First-principles data

- orthorhombic MnPtTi [No. 62]: DFT-r2SCAN energy of formation -0.66 eV/atom
- NaClO4 [P-43m]: DFT-r2SCAN density 2.49 g/cm³, cohesive energy 2.88 eV/atom; vs lab value: NaClO4 (Cmcm): density = 2.499 g/cm³, cohesive energy = 2.818 eV per atom